First-principles data

1. EtOH adsorbed on bare rutile SnO2(110), adsorbed as the whole molecule, 0.78 per square nanometre: r2SCAN+rVV10 shortest bond from adsorbate O to surface Sn 2.13 Å, shortest hydrogen bond (O-H···O, from the adsorbate's H to the acceptor) 1.50 Å, largest change in O-H bond length on adsorption 0.098 Å, largest change in C-O bond length on adsorption 0.025 Å